{"compound": "Zr₃TiN₄", "space_group": "P-3m1, no. 164", "method": "DFT-r2SCAN", "atomic volume [Å3/atom]": 11}
{"compound": "Ta3Si", "space_group": "P42/n", "method": "DFT-r2SCAN", "net magnetization [μ_B/atom]": 0.0}